DFT-r2SCAN gives a neutral missing aluminum atom (v_Al) in NbAuAl [I4mm] (cell size N_atoms = 27) an average outward relaxation of the first-neighbor shell around the defect of -0.041 Å and a maximum atomic displacement in the host lattice of 0.094 Å.
DFT-PBEsol gives a neutral In-on-Pt antisite (next to 6 Ce and 3 In) in CePtIn [P-62m] (27-atom cell) an average outward relaxation of the first-neighbor shell around the defect of 0.090 Å and a maximum atomic displacement in the host lattice of 0.130 Å.